{"formula": "Ge-I", "case": "vacancy–nitrogen complex (V_Ge–N_Ge), at the measured lattice, charge 0, spin 1/2, about Cs symmetry, nucleus: Ge with 4 Ge at 2.44 to 2.47 Å, 4.17 Å from the atom with the most spin, mean of 2 alike", "xc": "PBEsol on HSE06 geometries", "remark": "probably depends on the cell's size; sensitive to the k-mesh; rough, as it's sensitive to the k-mesh; the isotropic part lacks core polarization", "isotropic ⁷³Ge hyperfine constant [MHz]": -7.28, "uniaxial part (A∥ − A_iso)/2 of the Ge-73 hyperfine tensor [MHz]": -1.89}
{"formula": "4H-SiC", "sg": "P63mc", "case": "interstitial Ir, 4H polytype, charge 0, spin 1/2, about C1 symmetry, nucleus: Si with 3 C at 1.81 to 2.03 Å and 1 Ir at 2.14 Å, 2.87 Å from the atom with the most spin", "xc": "DD-PBE0 on HSE06 geometries", "atomic spin population (Voronoi partitioning) [electrons]": 0.026}
{"formula": "alpha-Al2O3", "sg": "R-3c", "case": "interstitial Al, net spin 0 μB at charge +3 and 1 μB at charge +2", "xc": "r²SCAN + one-dimensional multiphonon theory with HSE06 coupling", "remark": "one charge is never the lowest (negative U); from an extrapolated curve; other routes probably dominate; such values missed their lab check badly, and real capture can be far faster", "direct non-radiative multiphonon capture cross-section for electrons at 300 K, defect initially in charge state +3 [cm²]": 5.1e-16}
{"formula": "N(CH3)2-precovered (3.6 nm⁻²), Al-terminated Al3Ti(110) with adsorbed AlH(CH3)2", "case": "surface cell area 1.4 nm²", "xc": "rev-vdW-DF2", "remark": "the layer rearranges into a higher form than its reference, and a lower one may exist; an adsorbed state may be short-lived; it may split as it lands", "sum of net atomic Bader charges over the adsorbate [e]": -0.13, "work function change upon adsorption, ΔΦ [eV]": 0.38, "maximum harmonic vibrational wavenumber of the adsorbate [cm-1]": 2996}
{"formula": "substitutional beryllium on an tantalum site in a-TaB2", "case": "sample mean, one value per site", "xc": "PBEsol on r²SCAN geometries", "remark": "not checked against measurements; a learned potential made the glass", "ΔE_sub, reference: bulk Be, bulk Ta [eV]": 1.99}
{"formula": "SiH2Cl2(ads) on clean Ni(100)", "case": "adsorbed as the whole molecule, 1.04 per square nanometre", "xc": "r²SCAN+rVV10", "remark": "at best metastable, as a reacted form is lower in r2SCAN+rVV10", "shortest Cl-Ni bond length between adsorbate and surface [Å]": 2.39, "largest change in d(Si–Cl) from the free to the adsorbed molecule [Å]": 0.029, "largest change in d(Si–H) from the free to the adsorbed molecule [Å]": 0.004}
{"formula": "F at the Σ17 (530)[001] symmetric tilt grain boundary in bcc W", "case": "one solute atom per 0.88 nm²", "xc": "GGA-PBEsol", "remark": "only its sign in r2SCAN was checked against measurements; a lower, rearranged form isn't counted", "Rice-Wang strengthening energy per solute atom (positive = strengthening, negative = embrittling), solute left at its as-cleaved site [eV]": -3.09}
{"formula": "Sn atom adsorbed on the surface of a freestanding 1T-HfS2 monolayer", "xc": "rev-vdW-DF2", "remark": "a carrier spreads over the cell; such values missed their lab check", "(2+/+) level relative to the valence band maximum [eV]": 0.60, "(2+/+) level's depth below the conduction band minimum [eV]": 0.63, "(+2/+1) charge transition level relative to the vacuum level [eV]": -5.92, "(+/0) level relative to the valence band maximum [eV]": 0.96, "(+/0) level's depth below the conduction band minimum [eV]": 0.26, "(+1/0) charge transition level relative to the vacuum level [eV]": -5.56}
{"formula": "bixbyite In2O3", "case": "molybdenum–magnesium complex (Mo_In–Mg_In), charge +1, spin 1/2, on the In site with 6 O at a mean 2.18 Å and the In site with 6 O at a mean 2.19 Å, about C1 symmetry, nucleus: In with 6 O at 2.11 to 2.43 Å, 3.41 Å from the atom with the most spin", "xc": "PBEsol on HSE06 geometries", "remark": "the isotropic part lacks core polarization", "isotropic part of the ¹¹⁵In hyperfine interaction [MHz]": 63.9, "¹¹⁵In anisotropic HF coupling A_aniso (A∥ = A_iso + 2A_aniso) [MHz]": 0.38}
{"formula": "initially bare RuAl(110), after adsorbing 4.0 O per nm²", "case": "1.00 nm² cell", "xc": "r²SCAN+rVV10", "remark": "a rebuilt layer, which a real surface needn't reach; from a provisional projection; r2SCAN+rVV10's magnetism here may be an artefact", "mean ICOHP per O-Al bond, added O with 3 Al neighbors [eV]": -5.17, "avg. O-Al bond order from ICOBI, added O on 3 Al": 0.51}
{"formula": "gas-phase dissociation VHEt3 → VHEt2 + C2H5", "xc": "r²SCAN-D4//ωB97X-D3(BJ)", "remark": "not checked against measurements", "bond dissociation energy at 0 K [eV]": 1.80}
{"formula": "wurtzite InN", "sg": "P63mc", "case": "interstitial O, charge +1, 1 unpaired electron", "xc": "r2SCAN meta-GGA", "remark": "rough, as an atom is too loosely held to be harmonic", "O–N stretching force constant for the nearest N atom [eV/Å²]": 30.9, "O–In stretching force constant for the nearest In atom [eV/Å²]": 5.0, "O–In stretching force constant for the 2nd nearest In atom [eV/Å²]": 4.7}
{"formula": "*CHCHCCH(O)CH2CH2CC → *CHCHCCH(O)CH2CHCC + *H over Rh(100)", "xc": "optB88-vdW//rev-vdW-DF2", "remark": "the same calculation in rev-vdW-DF2 missed its lab check", "E_a from the adsorbed reactant [eV]": 1.24}
{"formula": "hydroxyl-covered monoclinic ZrO2(-111) with a bridging OH density of 4.5 × 10¹⁴ cm⁻²", "case": "C atom (in C7H10NZr; bonded to 2 H, N and Zr) of the adsorbed product of the step O-Zr(C5H5)(NMe2)2* → O-Zr(C5H5)(NMeCH2)* + HNMe2 (earlier: ZrCp(NMe2)3 binds at O-H and loses NMe2 as HNMe2), at a coverage of 0.75/nm²", "xc": "r²SCAN+rVV10", "remark": "the product may have lower forms", "C–H bond length [Å]": 1.09, "C–N bond length [Å]": 1.46, "C–Zr bond length [Å]": 2.22, "Δz above the uppermost heavy atom of the adsorbate-free surface [Å]": 1.7}
{"formula": "fluorinated rutile SnO2(110), with 9.3 F per nm²", "case": "reaction Sn(OCH3)3* + F* + CH3OH(g) → Sn(OCH3)4* + HF(g) at a top Sn atom (originally bonded to 5 O and 1 F), 1.29 nm² cell", "xc": "HSE06-D3(BJ)//r²SCAN+rVV10", "remark": "not checked against measurements; a state may be metastable; sensitive to the slab's thickness", "reaction energy for uptake of the ligand [eV]": 0.11}
{"formula": "amorphous In-Ga oxide (In:Ga = 2:1)", "case": "In atom (with a share of the trapped electrons; neighbours O at 2.14, 2.20, 2.20 and 2.25 Å; nearest metal In at 3.13 Å; 1.84 Å from the defect) at an O vacancy (charge 0; the missing O was bonded to 4 In; nearest metals In at 1.8 Å, In at 1.9 Å, In at 2.4 Å, In at 2.5 Å and Ga at 3.5 Å)", "xc": "r2SCAN meta-GGA", "remark": "not checked against measurements; a learned potential made the glass; with the core hole its sign may differ", "In 1s XPS binding energy shift (initial-state approximation) referenced to the mean of all In sites in the defect-free film [eV]": 0.21, "initial-state In 1s core-level binding energy shift relative to the same atom in the defect-free structure [eV]": 0.18}
{"formula": "hydroxylated α-quartz SiO2(10-10) with 7.6 vicinal Si–OH per nm²", "case": "band of the O-H stretch of weakly hydrogen-bonded OH bonded to Si (3 modes per cell) at the reacting site before the step O-H* + HfCl4 → O-HfCl3* + HCl, cell area 1.3 nm²", "xc": "rev-vdW-DF2", "remark": "such values missed their lab check in r2SCAN+rVV10", "harmonic band position averaged over modes with intensities as weights [cm-1]": 3468}
{"formula": "amorphous Ga2O3", "case": "Ga atom (bonded to 4 O; 2.66 Å from the defect) at an O vacancy holding one H (charge -1; as H on metal; the missing O was bonded to 3 Ga; nearest metals Ga at 2.0 Å, Ga at 2.0 Å, Ga at 2.6 Å, Ga at 2.7 Å and Ga at 3.0 Å)", "xc": "LAK on r²SCAN geometries", "remark": "such values missed their lab check; a learned potential made the glass; metals trap two of the electrons", "⁷¹Ga quadrupolar coupling constant C_Q [MHz]": 9.3}
{"formula": "(0001) face of beta-Si3N4 carrying 6.0 NH2 sites and 6.0 NH sites per nm²", "case": "band of the antisymmetric N-H stretch of weakly hydrogen-bonded NH2 bonded to Hf and Si (one mode per cell) at the reacting site before the step N-Hf(NH2)(NEtMe)2* + NH3 → N-Hf(NH2)2(NEtMe)* + HNEtMe (earlier: Hf(NEtMe)4 binds at N-H and loses NEtMe as HNEtMe, then NH3 replaces the grafted group's NEtMe with NH2, releasing HNEtMe), cell area 1.5 nm²", "xc": "rev-vdW-DF2", "d_avg of the bonds involved in the stretching mode [Å]": 1.026}
{"formula": "HfO4Zr", "sg": "Pc", "case": "silicon–lanthanum complex (Si_Hf–La_Zr), polar orthorhombic phase, Hf and Zr in alternate (001) planes, charge 0, spin 1/2, about C1 symmetry, nucleus: La with 8 O at 2.31 to 2.72 Å, part of the defect, 4.41 Å from the atom with the most spin", "xc": "DD-PBE0 on HSE06 geometries", "remark": "a lower, rearranged state exists; the isotropic part lacks core polarization", "isotropic hyperfine constant a_iso of ¹³⁹La [MHz]": -0.52, "anisotropic HF constant b of ¹³⁹La (defined by A∥ = a + 2b) [MHz]": 0.26}
{"formula": "Mo", "sg": "Im-3m", "case": "brittle cleavage along a (100) sheet of Fe solutes occupying Mo lattice sites, Γ_Fe = 2.52 nm⁻² (1 per 4 primitive 2D cells), cell charge q = 0, cleaved between atomic planes spaced by 1.58 Å", "xc": "PBEsol on rescaled r²SCAN geometries", "remark": "not checked against measurements; may be of another magnetic state", "change in rigid work of separation per Fe atom relative to the pure crystal [eV]": -0.95, "peak cohesive stress in unrelaxed cleavage, approximated by the stress at r2SCAN's peak-stress opening [GPa]": 41.0, "relative change in peak traction compared with the pure crystal, estimated at the r2SCAN peak opening [%]": -2.8}
{"formula": "reaction Al(CH3)2ClI(a) + Cu(a) → Al(CH3)ClI(a) + Cu(CH3)(a) on Al/Cu-terminated (001) η2-CuAl (axis setting b < c < a)", "xc": "r²SCAN+rVV10//rev-vdW-DF2", "remark": "the same calculation in rev-vdW-DF2 missed its lab check", "activation barrier from reactants adsorbed at infinite separation [eV]": 0.96}
{"formula": "Ti", "sg": "P63/mmc", "case": "one sulfur atom captured by a single vacancy, exposed to H2S and H2 at 1 bar each, equilibrium vacancy population, compound formation suppressed", "xc": "RPBE on rescaled r²SCAN geometries", "remark": "not checked against measurements; beyond the dilute limit, so only a formal value", "log₁₀ solubility of S (S/host atomic ratio) at 100 °C": 5.4, "log₁₀ solubility of S (S/host atomic ratio) at 400 °C": 2.2, "log₁₀ solubility of S (S/host atomic ratio) at 800 °C": 0.9}
{"formula": "Aurivillius-phase SrBi2Ta2O9", "sg": "Cmc21", "case": "interstitial K", "xc": "HSE06 + a hydrogenic model with r²SCAN's band mass", "remark": "a lower state may be missing; the host's gap is unsure; this method missed its lab check", "(+/0) level relative to the valence band maximum [eV]": 3.76, "(+/0) level's depth below the conduction band minimum [eV]": 0.00}
{"formula": "O atom adsorbed on the mixed Al/Rh-terminated RhAl(110) surface with 5.9 O/nm² preadsorbed", "case": "surface cell area 1.01 nm²", "xc": "RPBE//rev-vdW-DF2", "remark": "the same calculation in rev-vdW-DF2 missed its lab check on clean surfaces", "formation energy (reference species: H2O(g), H2(g)) [eV]": -0.10, "change in adsorption energy relative to the clean surface (positive = weaker binding) [eV]": 0.03}
{"formula": "bare zinc-blende ZnS(110)", "case": "C atom (bonded to H and 2 C; one of 3 alike) of intact adsorbed pyridine, coverage 0.82 per nm²", "xc": "r²SCAN ΔSCF on r²SCAN+rVV10 geometries", "remark": "not checked against measurements; less sure, as electrons probably drifted into a level that the hole pulls down", "C 1s core-electron binding-energy shift relative to C bonded to H and 2 C in pyridine vapor, mean over 3 such atoms [eV]": 0.00, "final-state (screening) part of the C 1s shift (relative to C bonded to H and 2 C in gaseous pyridine, a mean over 3 such atoms) [eV]": -1.32}
{"formula": "the 180° domain wall on (10-10) in wurtzite AgI", "case": "the zigzag inversion boundary IDB*, at +3% biaxial strain across the polar axis", "xc": "GGA-PBEsol", "remark": "not checked against measurements; the functionals may have ended in unlike forms of the wall", "DW energy [mJ/m²]": 33.2}
{"formula": "gaseous Si(OEt)", "case": "name: ethoxosilicon", "xc": "G0W0@ωB97X-D3(BJ)//ωB97X-D3(BJ)", "remark": "not checked against measurements", "binding energy of the occupied level numbered 13 from the HOMO, degenerate sets counted once [eV]": 24.6, "binding energy of the occupied level numbered 14 from the HOMO, degenerate sets counted once [eV]": 31.4}
{"formula": "a Si vacancy near the interface of nitrided SiO2 on the polar faces of 4H-SiC", "case": "3.8 Å into the 4H-SiC from interface 2, the C face, (000-1), of 4H-SiC against nitrided SiO2, at a site bonded to 4 C", "xc": "HSE06 hybrid DFT", "remark": "one site in one model; this method missed its lab check", "effective correlation energy U (negative for negative-U behavior), charge state -2 [eV]": 0.40, "effective correlation energy U (negative for negative-U behavior), charge state -3 [eV]": 0.59}
{"formula": "Ga2Se3 analogue of monolayer α-In2Se3", "case": "biaxially strained by -1%, homogeneous polarization reversal with the lattice clamped", "xc": "GGA-PBEsol", "remark": "not checked against measurements; the gap closes away from the polar form, so it's sensitive to the k-mesh", "polarization switching barrier [meV per 5-atom cell]": 92.69}
{"formula": "oxidative attack of aqueous H2O2, together with HCl, on the Si–Ge bond of the SiGe model cluster Si(GeH3)2(OH)-GeH3", "case": "microsolvated by 3 additional waters, 1 M etchant with its components preassociated, oxidation via a stepwise route", "xc": "ωB97M-V/SMD//B3LYP-D4", "remark": "this method missed its lab check; a structure keeps a stray imaginary mode", "Gibbs energy of the second transition state relative to the separated reactants (Si-O forms, Ge-O forms, Si-Ge breaks and O-O breaks, 25 °C) [kJ/mol]": 103.5}
{"formula": "silicon-rich a-SiN:H ([H] = 13 at.%, cell composition Si52N56H16)", "case": "reaction Si-Si + NH3 → Si-NH2 + H-Si of one molecule with one Si-Si bond, single reaction site chosen for low E_TS, 2.6 Å bond, first shell of attacked Si: 2 N and 2 Si, of leaving Si: 1 N and 3 Si, θ at the leaving atom = 109°, 112° and 126° relative to the bond", "xc": "r²SCAN+rVV10", "remark": "the glass is a bond-switching model; a higher saddle may lie on the way", "zero-point energy (ZPE) contribution to the transition state energy, referenced to the isolated molecule and the empty glass [eV]": -0.04}